1. Sb10Se3 (space group R-3m, rhombohedral): HSE03 calculated energy band gap 0.0 eV
2. InAlN2 (space group P-6m2, hexagonal), at 16 GPa: PBE+rVV10L calculated energy band gap 0.9 eV; vs measured: Al0.5In0.5N (alloy, wurtzite, P63mc): optical gap 2.56 eV (film, sputtered on sapphire, degenerate n-type 10^20-10^21 cm-3, Burstein-Moss shifted)
3. L12 TaCo3 (space group Pm-3m, cubic), +1.5% biaxial strain in the (110) plane, other dimensions held: BLYP calculated energy band gap 0.0 eV
4. Cd2HgS2Se (space group P3m1, trigonal), -0.8% biaxial strain in the (0001) plane: HSE06 hybrid DFT calculated energy band gap 0.9 eV